CaYb(CN2)Cl2 in Cm by r²SCAN → nearest neighbours (C–N) 1.23 Å, nearest neighbours (Ca–N) 2.44 Å, nearest neighbours (Yb–N) 2.44 Å, nearest neighbours (Yb–Cl) 2.86 Å
Ni4PdCu7 in P-1 by r²SCAN → nearest neighbours (Cu–Cu) 2.45 Å, nearest neighbours (Ni–Cu) 2.46 Å, nearest neighbours (Pd–Cu) 2.54 Å